First-principles data

vdW-DF-cx gives Bi substituting for Zr in Ba2ZrSnO6 (space group P4/mmm) (1 in 4) (remark: doubtful) a cell spin magnetic moment of 0.000 μ_B and a maximum spin magnetic moment on a single atom of 0.000 μ_B. DFT-r2SCAN predicts that the point defect K_Mg⁰ in hexagonal K₆MgO₄ (space group P6₃mc) (44 atoms per supercell) has a cell spin magnetic moment of 1.001 μ_B and a maximum spin magnetic moment on a single atom of 0.206 μ_B.